{"formula": "HZO", "sg": "#12", "xc": "PBEsol", "formation enthalpy [eV atom⁻¹]": -3.6}
{"formula": "intermetallic Y2PdZnSn4", "sg": "#123", "xc": "PBE", "remark": "doubtful: it includes the strain energy of another functional's geometry", "formation enthalpy [eV atom⁻¹]": -0.5}
{"formula": "TiIrBr6", "sg": "C2/c", "xc": "PET-OMat-S+D3(BJ) (machine-learned potential)", "formation enthalpy [eV atom⁻¹]": -1.0}
{"formula": "magnesium cadmium zinc oxide (MgCdZnO3)", "sg": "#8", "xc": "MACE-MPA-0+D3(BJ) (machine-learned potential)", "formation enthalpy [eV atom⁻¹]": -1.8}
{"formula": "SiGe2P4", "sg": "#11", "xc": "PBEsol", "formation enthalpy [eV atom⁻¹]": 0.2}
{"formula": "Ta2GeSn", "sg": "#156", "xc": "rVV10", "formation enthalpy [eV atom⁻¹]": 0.5}
{"formula": "SrZn2Ag", "sg": "P4/mmm", "xc": "PET-OMat-S (machine-learned potential)", "formation enthalpy [eV atom⁻¹]": -0.1}
{"formula": "W2SeTe3", "sg": "#6", "xc": "LDA", "remark": "doubtful: it includes the strain energy of another functional's geometry", "formation enthalpy [eV atom⁻¹]": -0.2}
{"formula": "cobalt platinum silicide (CoPt3Si8)", "sg": "#65", "xc": "PBE", "formation enthalpy [eV atom⁻¹]": -0.5}
{"formula": "SnPtS2Se2", "sg": "#6", "xc": "r2SCAN+rVV10", "remark": "doubtful: it includes the strain energy of another functional's geometry", "formation enthalpy [eV atom⁻¹]": -0.5}
{"formula": "InSc4N5", "sg": "I4/m", "xc": "PET-OMat-S (machine-learned potential)", "formation enthalpy [eV atom⁻¹]": -1.5}
{"formula": "Sn2Se3S", "sg": "#166", "xc": "LAK", "remark": "doubtful: it includes the strain energy of another functional's geometry", "formation enthalpy [eV atom⁻¹]": -0.4}
{"formula": "Ba2HfZrTe6", "sg": "P-3m1", "xc": "RPBE", "remark": "doubtful: it includes the strain energy of another functional's geometry", "formation enthalpy [eV atom⁻¹]": -1.1}
{"formula": "BaSrZr2O6", "sg": "P4/mmm", "xc": "WC", "remark": "doubtful: it includes the strain energy of another functional's geometry", "formation enthalpy [eV atom⁻¹]": -3.5}
{"formula": "Ru4GeSi3", "sg": "P21", "xc": "SevenNet-l3i5 (machine-learned potential)", "formation enthalpy [eV atom⁻¹]": -0.6}
{"formula": "WP", "sg": "P63mc", "xc": "PBE", "formation enthalpy [eV atom⁻¹]": 0.1}